First-principles data

CaV2O5 (P21/m); BLYP; largest on-site spin moment 0.924 μ_B
SrInB2O6 (#148), neutral Sr monovacancy (V_Sr), supercell size: 40 atoms, reference: pure elements; DFT-PBEsol; formation energy 10.91 eV
In2GaPAs2 (P1), S substituting for P, 1 in 6; PET-OMat-S (machine-learned potential); energy of substitution -0.39 eV
(010) InGaB2As4 surface (#1), t_film = 7.4 Å; DFT (LDA); IP 5.14 eV